When ordered In0.4Al0.6N in R-3m is calculated with DD-PBE0, the calculated band gap is 3.48 eV.
When CaTl2I4 in C2/m (-3.6% uniaxial strain along [010], other dimensions held) is calculated with evGW0@PBEsol, the calculated band gap is 3.57 eV.